[r2SCAN-D4/SMD//B3LYP-D4] the aqueous cleavage of the Si-C bond of SiF3-CH2Si(OH)3 (a cluster model of SiC or SiCO) by water, 3 further explicit waters, in pure water, associative path (remark: this method missed its lab check; the change with temperature is unreliable): decadic logarithm of the Eyring–Polanyi rate per bond in s⁻¹ at 80 °C in neat water = -8.4, decadic logarithm of the Eyring–Polanyi rate per bond in s⁻¹ at 160 °C in neat water = -6.1